We ran optB86b-vdW on r2SCAN geometries on ruthenium substituting for carbon (Ru_{C}) in W2C (tungsten semicarbide) (space group No. 162) (most stable of the symmetry-inequivalent sites) (remark: not checked against measurements) and found that its Ru impurity formation energy, referenced to bulk Ru and diamond is 4.52 eV.